Computed values

We ran PET-OMat-S (machine-learned potential) on a neutral vacancy on the Cl sublattice (site 2 of 3) in Cs6Cl5Br in No. 65 (24-atom supercell, referenced to the pure elements) and found that its defect formation enthalpy ΔHf is 4.53 eV.